First-principles data

Mg3Y3Zn2Al (P-62m), (10-10) surface, 19.7 Å film by PET-OMat-S (machine-learned potential) → surface energy per unit area 1.1 J/m^2
tetragonal Y$_{3}$NbRu$_{4}$(110) slab (P4/mmm), 11.6-Å-thick slab by PBEsol → surface energy per unit area 1.8 J/m^2